Ba3PuZr2O9 in P-3m1 by DFT-HSE06 -> calculated band gap 3.74 eV
K2HgZnBr6 in R3 by r2SCAN+rVV10 -> calculated band gap 2.52 eV
orthorhombic CrGdB4 in Pbam, No. 55 by DFT-HSE06 -> calculated band gap 0.00 eV
cubic InRbCs2F6 in Fm-3m, No. 225 by DFT-HSE06 -> calculated band gap 7.56 eV
monoclinic NpZnSr2O6 in C2/m, No. 12 by DFT-HSE06 -> calculated band gap 3.77 eV
rhombohedral Pu3BiK3S8 in R-3m, No. 166 by r2SCAN+rVV10 -> calculated band gap 0.00 eV
rhombohedral RuNaF6 in R-3, No. 148 by DFT-HSE06 -> calculated band gap 3.80 eV
triclinic C16H17F3N2O2 in P-1, No. 2 by DFT-HSE06 -> calculated band gap 3.36 eV
monoclinic Ba3P2Se8 in P21/c, No. 14 by DFT-HSE06 -> calculated band gap 2.04 eV
tetragonal Al2PtSrGe in I4mm, No. 107 by DFT-r2SCAN -> calculated band gap 0.00 eV
triclinic Ta14Zn3S24 in P1, No. 1 by DFT-HSE06 -> calculated band gap 0.08 eV
monoclinic Ag2SrGeSe2S2 in C2, No. 5 by DFT-HSE06 -> calculated band gap 1.10 eV
monoclinic C6H6N4O3Pb in P21/c, No. 14 by DFT-HSE06 -> calculated band gap 3.13 eV
tetragonal Pd2NiMn in I4/mmm, No. 139 by DFT-r2SCAN -> calculated band gap 0.00 eV
triclinic C12H18O2 in P-1, No. 2 by DFT-HSE06 -> calculated band gap 4.77 eV
vacancy-ordered double perovskite TiK2Cl6 by DFT-HSE06 -> calculated band gap 3.39 eV
triclinic C6H8Li2O10S2 in P-1, No. 2 by DFT-HSE06 -> calculated band gap 5.10 eV
Rb4Ce3ScS8 in R-3m by r2SCAN+rVV10 -> calculated band gap 0.58 eV
orthorhombic IrTi2CaO8 in Cmmm, No. 65 by DFT-r2SCAN -> calculated band gap 0.17 eV
La2PdAg3 in Pmm2 by DFT-r2SCAN -> calculated band gap 0.00 eV
monoclinic CeBa2SbO6 in C2/m, No. 12 by DFT-HSE06 -> calculated band gap 3.23 eV
monoclinic Mg3Li2Cl8 in C2/m, No. 12 by DFT-HSE06 -> calculated band gap 6.86 eV
triclinic Zr2ON2 in P1, No. 1 by DFT-HSE06 -> calculated band gap 2.78 eV
monoclinic Ga2Se5 in C2/m, No. 12 by GW (G₀W₀@r2SCAN) -> calculated band gap 1.99 eV
orthorhombic Al14GaZn in Amm2, No. 38 by DFT-r2SCAN -> calculated band gap 0.00 eV
orthorhombic SnZn5Ba2 in Cmcm, No. 63 by DFT-r2SCAN -> calculated band gap 0.00 eV
tetragonal SnMgLi2S4 in I-4, No. 82 by DFT-HSE06 -> calculated band gap 3.62 eV
trigonal K3H2Br in P-3m1, No. 164 by DFT-HSE06 -> calculated band gap 4.79 eV
MgZnV2O6 in Cm by r2SCAN+U -> calculated band gap 1.54 eV
triclinic VRb3F6 in P-1, No. 2 by DFT-HSE06 -> calculated band gap 3.71 eV
orthorhombic Zn4Cu5Ca2 in Fmmm, No. 69 by DFT-r2SCAN -> calculated band gap 0.00 eV
Ba2Pd3Sn in R-3m by DFT-HSE06 -> calculated band gap 0.00 eV